DFT (r2SCAN) gives the CdHg₃S₂Te₂ (11-20) surface in R3m (4.4 Å film) an ionization energy of 5.6 eV. DFT (PBEsol) gives the ZnBi₂O₆ (10-10) surface in P-31m (9.5 Å film) an ionization energy of 6.9 eV. hybrid DFT (HSE06) predicts that the (11-20) surface of YScCS in P63mc (3.5 Å film) has an ionization energy of 4.0 eV. PBEsol+D3(BJ) gives the CsSrBr₃ (11-20) surface in R3c (4.2 Å film) an ionization energy of 6.0 eV. r²SCAN+rVV10 predicts that a two-dimensional (2D) nanosheet of Hf₂ZrSe₆ in C2/m (2 layers) has an ionization energy of 5.9 eV. DFT (r2SCAN) predicts that a two-dimensional (2D) nanosheet of Sn₃TeSe₈ has an ionization energy of 5.8 eV. HSE12s gives a (001) film of CdHfF6 (about 8 Å thick, with Cl for the outermost F) an ionization energy of 9.5 eV. SCAN+rVV10 gives the Cs₂BaCd₂Te₄ (010) surface in C2/m (9.4 Å film) an ionization energy of 4.0 eV.